{"compound": "Li₄ScNbN₄", "space_group": "P2/m, #10", "system": "-1% uniaxial strain parallel to [100]", "method": "PBEsol", "hole effective mass (harmonic mean over directions) [m₀]": 0.472, "strain energy [meV/atom]": 0.641, "applied uniaxial stress (σ > 0 for tension) [GPa]": -1.834}
{"compound": "TiTa", "space_group": "P6̄m2, #187", "method": "SCAN", "density of states within about 0.2 eV of the Fermi energy [states/eV per atom]": 1.325, "avg. Fermi velocity vF [10⁵ m/s]": 3.529}
{"compound": "GaAlP₂", "space_group": "P4̄m2, #115", "system": "(001)-plane biaxial strain: +1%", "method": "PBE", "lowest q = 0 optical phonon frequency ν_opt (minus sign if imaginary) [1/cm]": 95.51}
{"compound": "InBNAs", "space_group": "P3m1", "method": "LDA", "atomic volume [Å3/atom]": 14}